{"formula": "amorphous InGaZnO_x (In/Ga/Zn molar ratio 1/3/6)", "case": "Zn atom (neighbours O at 2.03, 2.04, 2.04 and 2.27 Å; nearest metal Zn at 2.89 Å; 2.03 Å from the defect) at an O vacancy (charge +1; the missing O was bonded to 1 Ga and 3 Zn; nearest metals Zn at 1.7 Å, Zn at 2.0 Å, Zn at 2.6 Å, Ga at 2.7 Å and Ga at 3.4 Å)", "xc": "LAK on r2SCAN geometries", "remark": "a learned potential made the glass; this form is never the stable one in HSE06", "s-like net spin within the atom's PAW radius [electrons]": 0.025, "p-electron spin moment of the atom within its PAW sphere [electrons]": 0.021, "local d spin magnetization in the PAW sphere [electrons]": 0.010}
{"formula": "amorphous InGaZnO_x (In/Ga/Zn molar ratio 2/1/2)", "case": "In atom (neighbours O at 2.08, 2.10, 2.23, 2.30, 2.33 and 2.52 Å; nearest metal Zn at 3.13 Å; 3.67 Å from the defect) at an O vacancy (charge +1; the missing O was bonded to 2 In and 2 Zn; nearest metals In at 2.3 Å, In at 2.3 Å, Zn at 2.7 Å, Zn at 3.1 Å and In at 3.7 Å)", "xc": "LAK on r2SCAN geometries", "remark": "a learned potential made the glass; it may ionize in a larger cell; this form is never the stable one in HSE06", "s-like net spin within the atom's PAW radius [electrons]": 0.005, "p-electron spin moment of the atom within its PAW sphere [electrons]": 0.000, "local d spin magnetization in the PAW sphere [electrons]": 0.000}
{"formula": "amorphous InGaZnO_x (In/Ga/Zn molar ratio 2/3/1)", "case": "O atom (neighbours Ga at 1.85 Å (which has 4 O), Ga at 1.88 Å (3 O), In at 2.12 Å (5 O); 3.18 Å from the defect) at an O vacancy (charge +1; the missing O was bonded to 2 Ga and 1 Zn; nearest metals Ga at 1.8 Å, Zn at 2.1 Å, Ga at 2.2 Å, Zn at 2.8 Å and Ga at 3.2 Å)", "xc": "LAK on r2SCAN geometries", "remark": "a learned potential made the glass; it may ionize in a larger cell; this form is never the stable one in HSE06", "s-like net spin within the atom's PAW radius [electrons]": 0.010, "p-electron spin moment of the atom within its PAW sphere [electrons]": 0.044}
{"formula": "amorphous Ga-Zn-O with Ga:Zn = 1:2", "case": "O atom (neighbours Ga at 1.79 Å (which has 3 O), Zn at 1.94 Å (4 O), Zn at 1.97 Å (4 O); 2.81 Å from the defect) at an O vacancy (charge +1; the missing O was bonded to 1 Ga and 3 Zn; nearest metals Ga at 1.6 Å, Zn at 2.0 Å, Zn at 2.2 Å, Zn at 2.3 Å and Zn at 3.2 Å)", "xc": "DFT (r2SCAN)", "remark": "a learned potential made the glass; this form is never the stable one in HSE06", "s-like net spin within the atom's PAW radius [electrons]": 0.004, "p-electron spin moment of the atom within its PAW sphere [electrons]": 0.077}
{"formula": "underdense amorphous InGaZnO4 of density 4.75 g/cm³", "case": "In atom (neighbours O at 2.04, 2.10, 2.14, 2.16 and 2.20 Å; nearest metal In at 3.15 Å; 4.57 Å from the defect) at an O vacancy holding two H (charge +1; as H2; the missing O was bonded to 2 In, 1 Ga and 1 Zn; nearest metals Zn at 2.2 Å, Ga at 2.3 Å, In at 2.6 Å, In at 2.6 Å and Ga at 3.2 Å)", "xc": "LAK on r2SCAN geometries", "remark": "a learned potential made the glass; this form is never the stable one in HSE06", "s-like net spin within the atom's PAW radius [electrons]": 0.001, "p-electron spin moment of the atom within its PAW sphere [electrons]": 0.001, "local d spin magnetization in the PAW sphere [electrons]": 0.000}
{"formula": "amorphous In-Ga oxide (In:Ga = 1:5)", "case": "In atom (neighbours O at 2.00, 2.08, 2.08, 2.09 and 2.64 Å; nearest metal Ga at 3.10 Å; 6.16 Å from the defect) at an O vacancy (charge +1; the missing O was bonded to 3 Ga; nearest metals Ga at 1.7 Å, Ga at 2.7 Å, Ga at 2.7 Å, Ga at 3.2 Å and Ga at 3.3 Å)", "xc": "DFT (r2SCAN)", "remark": "a learned potential made the glass; this form is never the stable one in HSE06", "s-like net spin within the atom's PAW radius [electrons]": 0.001, "p-electron spin moment of the atom within its PAW sphere [electrons]": 0.000, "local d spin magnetization in the PAW sphere [electrons]": 0.000}
{"formula": "amorphous InGaZnO_x (In/Ga/Zn molar ratio 1/1/4)", "case": "O atom (neighbours Zn at 2.01 Å (which has 4 O), Zn at 2.03 Å (4 O), Zn at 2.03 Å (4 O), Zn at 2.04 Å (4 O); 1.97 Å from the defect) at an O vacancy (charge +1; the missing O was bonded to 4 Zn; nearest metals Zn at 1.8 Å, Zn at 1.9 Å, Zn at 2.0 Å, Zn at 3.0 Å and Zn at 3.3 Å)", "xc": "HSE06 on r2SCAN geometries", "remark": "a learned potential made the glass; it may ionize in a larger cell; this form is never the stable one in HSE06", "s-like net spin within the atom's PAW radius [electrons]": 0.006, "p-electron spin moment of the atom within its PAW sphere [electrons]": 0.019}
{"formula": "Ga2O3 (amorphous)", "case": "Ga atom (neighbours O at 1.85, 1.87 and 1.89 Å; nearest metal Ga at 2.86 Å; 1.81 Å from the defect) with the most spin in its sphere at an O vacancy holding one H (charge 0; as H on metal; the missing O was bonded to 3 Ga; nearest metals Ga at 1.7 Å, Ga at 1.8 Å, Ga at 2.1 Å, Ga at 3.4 Å and Ga at 3.4 Å)", "xc": "DFT (r2SCAN)", "remark": "a learned potential made the glass; this form is never the stable one in HSE06", "s-like net spin within the atom's PAW radius [electrons]": 0.128, "p-electron spin moment of the atom within its PAW sphere [electrons]": 0.115, "local d spin magnetization in the PAW sphere [electrons]": 0.003}
{"formula": "amorphous In-Ga oxide (In:Ga = 3:1)", "case": "Ga atom (neighbours O at 1.85, 1.86 and 1.92 Å; nearest metal In at 3.16 Å; 1.8 Å from the defect) with the most spin in its sphere at an O vacancy (charge +1; the missing O was bonded to 2 In and 1 Ga; nearest metals Ga at 1.8 Å, In at 2.5 Å, In at 2.6 Å, Ga at 2.9 Å and In at 3.6 Å)", "xc": "DFT (r2SCAN)", "remark": "a learned potential made the glass; it may ionize in a larger cell; this form is never the stable one in HSE06", "s-like net spin within the atom's PAW radius [electrons]": 0.114, "p-electron spin moment of the atom within its PAW sphere [electrons]": 0.109, "local d spin magnetization in the PAW sphere [electrons]": 0.001}
{"formula": "amorphous InGaZnO_x (In/Ga/Zn molar ratio 1/1/2)", "case": "In atom (neighbours O at 2.08, 2.09, 2.11, 2.24 and 2.28 Å; nearest metal Zn at 3.07 Å; 4.08 Å from the defect) at interstitial H (charge 0; as H on metal; nearest metals Zn at 1.6 Å, Zn at 2.1 Å, Zn at 2.8 Å, Zn at 3.2 Å and In at 3.3 Å)", "xc": "HSE06 on r2SCAN geometries", "remark": "a learned potential made the glass; the structure isn't a minimum in HSE06; this form is never the stable one in HSE06", "s-like net spin within the atom's PAW radius [electrons]": -0.001, "p-electron spin moment of the atom within its PAW sphere [electrons]": 0.000, "local d spin magnetization in the PAW sphere [electrons]": 0.001}
{"formula": "amorphous In2O3", "case": "In atom (neighbours O at 2.05, 2.10, 2.16 and 2.27 Å; nearest metal In at 3.13 Å; 2.23 Å from the defect) with the most spin in its sphere at an O vacancy (charge +1; the missing O was bonded to 4 In; nearest metals In at 1.9 Å, In at 2.2 Å, In at 2.3 Å, In at 2.6 Å and In at 3.6 Å)", "xc": "LAK on r2SCAN geometries", "remark": "a learned potential made the glass; it may ionize in a larger cell; this form is never the stable one in HSE06", "s-like net spin within the atom's PAW radius [electrons]": 0.077, "p-electron spin moment of the atom within its PAW sphere [electrons]": 0.081, "local d spin magnetization in the PAW sphere [electrons]": 0.002}
{"formula": "amorphous Ga-Zn-O with Ga:Zn = 2:1", "case": "Zn atom (neighbours O at 1.90, 1.94, 1.99 and 2.03 Å; nearest metal Ga at 3.04 Å; 2.77 Å from the defect) at interstitial H (charge 0; as H on metal; nearest metals Zn at 1.7 Å, Zn at 2.8 Å, Ga at 3.2 Å, Ga at 3.3 Å and Ga at 3.4 Å)", "xc": "HSE06 on r2SCAN geometries", "remark": "a learned potential made the glass; this form is never the stable one in HSE06", "s-like net spin within the atom's PAW radius [electrons]": -0.003, "p-electron spin moment of the atom within its PAW sphere [electrons]": -0.003, "local d spin magnetization in the PAW sphere [electrons]": 0.002}
{"formula": "amorphous In-Ga-Zn oxide (In:Ga:Zn = 3:1:1)", "case": "In atom (neighbours O at 2.02, 2.05, 2.09 and 2.14 Å; nearest metal In at 3.14 Å; 2.15 Å from the defect) at an O vacancy (charge +1; the missing O was bonded to 4 In; nearest metals In at 2.2 Å, In at 2.2 Å, In at 2.3 Å, In at 2.3 Å and Ga at 3.8 Å)", "xc": "DFT (r2SCAN)", "remark": "a learned potential made the glass; it may ionize in a larger cell; this form is never the stable one in HSE06", "s-like net spin within the atom's PAW radius [electrons]": 0.003, "p-electron spin moment of the atom within its PAW sphere [electrons]": 0.001, "local d spin magnetization in the PAW sphere [electrons]": 0.003}
{"formula": "amorphous InGaZnO_x (In/Ga/Zn molar ratio 1/3/2)", "case": "O atom (neighbours Zn at 1.99 Å (which has 5 O), Zn at 2.00 Å (4 O), Zn at 2.05 Å (4 O), In at 2.19 Å (5 O); 3.87 Å from the defect) at an O vacancy holding one H (charge 0; as H on metal; the missing O was bonded to 1 In and 3 Ga; nearest metals Ga at 1.7 Å, In at 2.2 Å, Ga at 2.3 Å, Ga at 2.4 Å and Ga at 3.0 Å)", "xc": "DFT (r2SCAN)", "remark": "a learned potential made the glass; this form is never the stable one in HSE06", "s-like net spin within the atom's PAW radius [electrons]": 0.003, "p-electron spin moment of the atom within its PAW sphere [electrons]": 0.039}
{"formula": "amorphous InGaZnO_x (In/Ga/Zn molar ratio 4/1/1)", "case": "O atom (neighbours In at 2.08 Å (which has 4 O), In at 2.11 Å (6 O), Zn at 2.11 Å (4 O), In at 2.25 Å (6 O); 2.93 Å from the defect) at an O vacancy holding one H (charge 0; as H on metal; the missing O was bonded to 3 In and 1 Ga; nearest metals In at 1.8 Å, In at 1.9 Å, In at 2.5 Å, In at 3.3 Å and In at 3.4 Å)", "xc": "HSE06 on r2SCAN geometries", "remark": "a learned potential made the glass; it may ionize in a larger cell; this form is never the stable one in HSE06", "s-like net spin within the atom's PAW radius [electrons]": 0.008, "p-electron spin moment of the atom within its PAW sphere [electrons]": 0.079}
{"formula": "amorphous InGaZnO_x (In/Ga/Zn molar ratio 3/2/1)", "case": "In atom (neighbours O at 2.10, 2.11, 2.13, 2.19, 2.25 and 2.29 Å; nearest metal Ga at 3.07 Å; 4.93 Å from the defect) at an O vacancy (charge +1; the missing O was bonded to 1 In, 1 Ga and 1 Zn; nearest metals Ga at 1.9 Å, Zn at 2.5 Å, In at 2.6 Å, In at 3.1 Å and Ga at 3.4 Å)", "xc": "DFT (r2SCAN)", "remark": "a learned potential made the glass; it may ionize in a larger cell; this form is never the stable one in HSE06", "s-like net spin within the atom's PAW radius [electrons]": 0.003, "p-electron spin moment of the atom within its PAW sphere [electrons]": 0.001, "local d spin magnetization in the PAW sphere [electrons]": 0.000}
{"formula": "amorphous Ga-Zn oxide (Ga:Zn = 1:1)", "case": "Ga atom (neighbours O at 1.83, 1.88 and 1.90 Å; H at 1.61 Å; nearest metal Zn at 2.86 Å; 1.61 Å from the defect) at an O vacancy holding one H (charge 0; as H on metal; the missing O was bonded to 2 Ga and 2 Zn; nearest metals Ga at 1.8 Å, Ga at 1.8 Å, Zn at 2.3 Å, Zn at 2.3 Å and Zn at 3.5 Å)", "xc": "DFT (r2SCAN)", "remark": "a learned potential made the glass; this form is never the stable one in HSE06", "s-like net spin within the atom's PAW radius [electrons]": -0.001, "p-electron spin moment of the atom within its PAW sphere [electrons]": 0.008, "local d spin magnetization in the PAW sphere [electrons]": 0.005}
{"formula": "amorphous Ga-Zn-O with Ga:Zn = 5:1", "case": "Ga atom (neighbours O at 1.81, 1.86, 1.87 and 1.89 Å; nearest metal Ga at 3.09 Å; 5.15 Å from the defect) at an O vacancy holding one H (charge 0; as H on metal; the missing O was bonded to 2 Ga and 1 Zn; nearest metals Ga at 1.6 Å, Ga at 1.8 Å, Zn at 2.2 Å, Ga at 2.9 Å and Ga at 3.1 Å)", "xc": "DFT (r2SCAN)", "remark": "a learned potential made the glass; it may ionize in a larger cell; this form is never the stable one in HSE06", "s-like net spin within the atom's PAW radius [electrons]": 0.009, "p-electron spin moment of the atom within its PAW sphere [electrons]": 0.003, "local d spin magnetization in the PAW sphere [electrons]": 0.001}
{"formula": "amorphous InGaZnO_x (In/Ga/Zn molar ratio 1/4/1)", "case": "O atom (neighbours Ga at 1.87 Å (which has 4 O), Ga at 1.87 Å (4 O), Ga at 2.00 Å (4 O); 4.96 Å from the defect) at an O vacancy holding one H (charge 0; as H on metal; the missing O was bonded to 1 In, 2 Ga and 1 Zn; nearest metals Ga at 1.8 Å, Zn at 2.1 Å, In at 2.3 Å, Ga at 2.5 Å and Ga at 3.5 Å)", "xc": "HSE06 on r2SCAN geometries", "remark": "a learned potential made the glass; it may ionize in a larger cell; this form is never the stable one in HSE06", "s-like net spin within the atom's PAW radius [electrons]": 0.015, "p-electron spin moment of the atom within its PAW sphere [electrons]": 0.033}
{"formula": "amorphous InGaZnO_x (In/Ga/Zn molar ratio 2/1/3)", "case": "Zn atom (neighbours O at 1.90, 2.01, 2.01 and 2.07 Å; nearest metal Zn at 2.96 Å; 4.96 Å from the defect) at an O vacancy (charge +1; the missing O was bonded to 2 In and 2 Zn; nearest metals Zn at 2.0 Å, In at 2.1 Å, In at 2.4 Å, Zn at 2.8 Å and In at 3.4 Å)", "xc": "HSE06 on r2SCAN geometries", "remark": "a learned potential made the glass; it may ionize in a larger cell; this form is never the stable one in HSE06", "s-like net spin within the atom's PAW radius [electrons]": 0.005, "p-electron spin moment of the atom within its PAW sphere [electrons]": 0.004, "local d spin magnetization in the PAW sphere [electrons]": 0.000}
{"formula": "amorphous Ga-Zn-O with Ga:Zn = 1:5", "case": "Ga atom (neighbours O at 1.84, 1.85 and 1.87 Å; nearest metal Zn at 2.91 Å; 1.74 Å from the defect) with the most spin in its sphere at an O vacancy (charge +1; the missing O was bonded to 1 Ga and 3 Zn; nearest metals Ga at 1.7 Å, Zn at 1.9 Å, Zn at 2.5 Å, Zn at 2.7 Å and Ga at 3.2 Å)", "xc": "HSE06 on r2SCAN geometries", "remark": "a learned potential made the glass; this form is never the stable one in HSE06", "s-like net spin within the atom's PAW radius [electrons]": 0.111, "p-electron spin moment of the atom within its PAW sphere [electrons]": 0.116, "local d spin magnetization in the PAW sphere [electrons]": 0.007}
{"formula": "amorphous In-Ga-Zn oxide (In:Ga:Zn = 3:1:2)", "case": "In atom (neighbours O at 2.16, 2.18, 2.19, 2.21, 2.29 and 2.36 Å; nearest metal In at 3.32 Å; 5.32 Å from the defect) at an O vacancy (charge +1; the missing O was bonded to 1 In and 2 Zn; nearest metals In at 2.0 Å, Zn at 2.1 Å, Zn at 2.2 Å, In at 3.3 Å and Ga at 3.5 Å)", "xc": "DFT (r2SCAN)", "remark": "a learned potential made the glass; this form is never the stable one in HSE06", "s-like net spin within the atom's PAW radius [electrons]": 0.002, "p-electron spin moment of the atom within its PAW sphere [electrons]": 0.000, "local d spin magnetization in the PAW sphere [electrons]": 0.000}
{"formula": "amorphous In-Zn-O with In:Zn = 1:3", "case": "In atom (neighbours O at 2.03, 2.10, 2.13, 2.21 and 2.32 Å; nearest metal Zn at 2.90 Å; 2.37 Å from the defect) at an O vacancy (charge +1; the missing O was bonded to 1 In and 3 Zn; nearest metals Zn at 2.0 Å, Zn at 2.2 Å, In at 2.4 Å, Zn at 2.8 Å and Zn at 3.4 Å)", "xc": "LAK on r2SCAN geometries", "remark": "a learned potential made the glass; it may ionize in a larger cell; this form is never the stable one in HSE06", "s-like net spin within the atom's PAW radius [electrons]": 0.002, "p-electron spin moment of the atom within its PAW sphere [electrons]": 0.001, "local d spin magnetization in the PAW sphere [electrons]": 0.003}
{"formula": "amorphous In-Zn-O with In:Zn = 1:2", "case": "H atom (neighbours Zn at 1.70 Å (which has 4 O), In at 1.96 Å (4 O); nearest O at 2.17 and 2.39 Å) at interstitial H (charge 0; as H on metal; nearest metals Zn at 1.7 Å, In at 2.0 Å, Zn at 2.3 Å, In at 2.8 Å and In at 2.9 Å)", "xc": "DFT (r2SCAN)", "remark": "a learned potential made the glass; the structure isn't a minimum in HSE06; this form is never the stable one in HSE06", "s-like net spin within the atom's PAW radius [electrons]": 0.146}
{"formula": "amorphous In-Ga-Zn oxide (In:Ga:Zn = 1:2:1)", "case": "Ga atom (neighbours O at 1.84, 1.91 and 1.96 Å; nearest metal Zn at 2.84 Å; 1.71 Å from the defect) with the most spin in its sphere at an O vacancy (charge +1; the missing O was bonded to 1 In and 2 Ga; nearest metals Ga at 1.7 Å, In at 2.7 Å, Ga at 2.9 Å, Ga at 3.0 Å and Zn at 3.1 Å)", "xc": "DFT (r2SCAN)", "remark": "a learned potential made the glass; this form is never the stable one in HSE06", "s-like net spin within the atom's PAW radius [electrons]": 0.182, "p-electron spin moment of the atom within its PAW sphere [electrons]": 0.133, "local d spin magnetization in the PAW sphere [electrons]": -0.002}